Calculated properties

NaLi2LaP2 in P-3m1, (11-20) surface, 10.7 Å film | LDA (VWN) (remark: doubtful: it includes the strain energy of another functional's geometry) | specific surface energy 1.02 J/m^2
WV2(10-10) surface in P-3m1, #164, slab thickness = 7.3 Å | HSEsol (remark: doubtful: it includes the strain energy of another functional's geometry) | specific surface energy 3.32 J/m^2
CuHfSc(110) surface in I4mm, #107, slab thickness = 11.1 Å | HSE06 hybrid DFT (remark: doubtful: it includes the strain energy of another functional's geometry) | specific surface energy 1.41 J/m^2
Pd2LaSrAs2(11-20) surface in P-3m1, #164, slab thickness = 6.5 Å | SevenNet-0 (machine-learned potential) | specific surface energy 0.87 J/m^2
La6PS5(010) surface in C2/m, #12, slab thickness = 12.4 Å | r2SCAN meta-GGA | specific surface energy 1.01 J/m^2
AuZr3C(110) surface in Cmcm, #63, slab thickness = 9.7 Å | MACE-MPA-0 (machine-learned potential) | specific surface energy 1.93 J/m^2
TaAu5 in P-62m, (10-10) surface, 4.3 Å film | PET-OMAD-S (machine-learned potential) | specific surface energy 1.51 J/m^2
AlMn2Mo(110) surface in Fm-3m, #225, slab thickness = 6.2 Å | r2SCAN meta-GGA (remark: doubtful) | specific surface energy 1.98 J/m^2
PdIrGe2(100) surface in Pmn21, #31, slab thickness = 7.3 Å | HISS+SOC (remark: doubtful: it includes the strain energy of another functional's geometry) | specific surface energy 1.77 J/m^2
Ru2NpSi2(100) surface in I4/mmm, #139, slab thickness = 4.1 Å | SevenNet-0 (machine-learned potential) | specific surface energy 1.33 J/m^2
GaInAg2Ca4(11-20) surface in R-3m, #166, slab thickness = 5.2 Å | PET-MAD-S 1.6 (machine-learned potential) | specific surface energy 0.65 J/m^2
Ni5Ta(100) surface in Cmmm, #65, slab thickness = 3.6 Å | GGA-PBEsol | specific surface energy 2.73 J/m^2